{"compound": "4H-silicon carbide", "system": "nitrogen–vacancy defect pair (N_C–V_Si), 4H polytype, charge 0, spin 3/2, on the hexagonal site of C and the quasi-cubic site of Si, about Cs symmetry, nucleus: C with 3 Si at 1.84 Å, with the most spin, mean of 3 alike", "method": "HSE", "remark": "a state with opposed spins is lower; not HSE06's ground state", "isotropic HFCC for ¹³C [MHz]": 35.2, "¹³C anisotropic hyperfine parameter b (A∥ = a + 2b) [MHz]": 21.3, "integrated spin magnetization in the atom's Voronoi volume [electrons]": 0.762, "l = 0 projected spin population in the atom's PAW sphere [electrons]": 0.027, "local p-channel spin population (PAW-sphere projection) [electrons]": 0.363}
{"compound": "cubic diamond (carbon)", "system": "substitutional fluorine atom (F_C), charge 0, spin 3/2, about C3v symmetry, nucleus: C with 3 C at 1.47 to 1.48 Å, with the most spin, mean of 3 alike", "method": "PBEsol on HSE06 geometries", "remark": "a state with opposed spins is lower; not HSE06's ground state", "isotropic HFCC for ¹³C [MHz]": 40.1, "¹³C anisotropic hyperfine parameter b (A∥ = a + 2b) [MHz]": 25.6, "integrated spin magnetization in the atom's Voronoi volume [electrons]": 0.644}